{"compound": "VB2PO8", "space_group": "P-4, no. 81", "method": "r2SCAN", "volume [Å³ per atom]": 11.8}
{"compound": "KLi2Sb", "space_group": "Pmmn", "method": "r2SCAN+rVV10", "volume [Å³ per atom]": 27.0}
{"compound": "KLiSiF6", "space_group": "P312, no. 149", "method": "r2SCAN+rVV10", "volume [Å³ per atom]": 13.2}
{"compound": "Lu4YB2N2", "space_group": "P-3m1, no. 164", "method": "r2SCAN", "volume [Å³ per atom]": 16.3}